Simulation summary

| compound | symmetry | theory | formation energy from the elements [eV per atom] |
|---|---|---|---|
| tetragonal tantalum oxide Ta₁₉O₂₀ | I4₁/amd | r²SCAN | -2.2 |